KTlInTiCl6 in R3, -1% biaxial strain in the (11-20) plane by PBEsol → net magnetic moment μ 0.10 μB/atom
Co2Fe3Ni2 in R3m by PBEsol → net magnetic moment μ 1.23 μB/atom
Ti3Co4Al in P4/mmm by r²SCAN → net magnetic moment μ 0.37 μB/atom
NbMn2Ga in Fm-3m, magnetic moments reversed on every other (001) plane by PBEsol → net magnetic moment μ 0.00 μB/atom
Ca2Ru3O8 in C2/m by r²SCAN → net magnetic moment μ 0.31 μB/atom
CoNi7 in Fm-3m, biaxial ε∥ = -0.5%, (001) plane by PBEsol → net magnetic moment μ 0.74 μB/atom
Mn2SSe2 in R-3m by HSE06 → net magnetic moment μ 1.60 μB/atom
Cu2MnSiSe4 in Pmn21 by PBEsol → net magnetic moment μ 0.62 μB/atom
TiFe4Ir in F-43m, -1.2% axial strain in the [001] direction by PBEsol → net magnetic moment μ 1.12 μB/atom
CuS2O7 in P-1, at 9 GPa by PBEsol (remark: doubtful: the cell isn't fully relaxed) → net magnetic moment μ 0.10 μB/atom
Ni9ZnBi2 in P4/mmm by HSE06 → net magnetic moment μ 0.26 μB/atom
Zr2Fe8SiGe3 in Amm2, spins ferromagnetic by PBEsol → net magnetic moment μ 0.50 μB/atom
MgCr5Te8 in F-43m by LDA → net magnetic moment μ 1.14 μB/atom
Sr2NiTaO6 in Fm-3m by HSE12 → net magnetic moment μ 0.10 μB/atom
Fe2Si in P-3m1 by PBEsol → net magnetic moment μ 0.67 μB/atom
Li2GaMnSe4 in P2/m, magnetic moments reversed on every other (100) plane by r²SCAN → net magnetic moment μ 0.00 μB/atom
Ir2CoPt in P4mm, +−+− spin arrangement by PBEsol → net magnetic moment μ 0.00 μB/atom
VTe in Cmcm, biaxial ε∥ = +1%, (001) plane by PBEsol+U → net magnetic moment μ 0.00 μB/atom
Mn3CuAl4 in Pmmm, biaxial ε∥ = +2.4%, (001) plane by PBEsol (remark: doubtful) → net magnetic moment μ 0.66 μB/atom
GdH3 in P63/mmc by mBEEF → net magnetic moment μ 1.75 μB/atom
Fr2CuCl5 in P4/mmm by mBEEF → net magnetic moment μ 0.16 μB/atom
CoCu3Al4 in P4/mmm by N12 → net magnetic moment μ 0.05 μB/atom
Co3Pt3Cu in Cm, +4.5% shear strain between [001] and [010] by PBEsol → net magnetic moment μ 0.91 μB/atom
CaRhCoP2 in I-4m2, biaxial ε∥ = +0.75%, (100) plane by r²SCAN → net magnetic moment μ 0.21 μB/atom